We ran r2SCAN ΔSCF on r2SCAN+rVV10 geometries on an N atom (in a molecule with no bond to the surface; bonded to 2 H and C; accepting an H bond from N, donating 2 H bonds to N) of intact adsorbed (3-aminopropyl)triethoxysilane on β-Si₃N₄(0001) slab terminated by 6.0 NH₂ and 6.0 NH per square nanometer of surface (coverage 0.67 × 10¹⁴ cm⁻²) (remark: its lab check passed, but had no case like this) and found that its binding energy Eb of the nitrogen 1s level with respect to the vacuum level of the surface without adsorbates (calibrated to one measured line) is 402.53 eV, its N 1s binding energy shift relative to the substrate peak is 2.11 eV, its initial-state component of the N 1s binding energy shift with respect to the substrate line is 1.10 eV and its ΔBE_final(N 1s) vs. substrate peak is 1.01 eV.
We ran PBEsol ΔSCF on r2SCAN+rVV10 geometries on an N atom (in C8H25N4Sn; bonded to 2 C and Sn; accepting an H bond from O) of reacted Sn(NMe2)4 (turned into C8H25N4Sn (with H from the slab, on Hf and O)) on hydroxylated monoclinic HfO₂ (001) facet with 7.6 μ-OH groups per nm² (coverage 0.95 × 10¹⁴ cm⁻²) (remark: its lab check passed, but had no case like this; other products may be lower) and found that its binding energy Eb of the nitrogen 1s level with respect to the vacuum level of the surface without adsorbates (calibrated to one measured line) is 403.44 eV.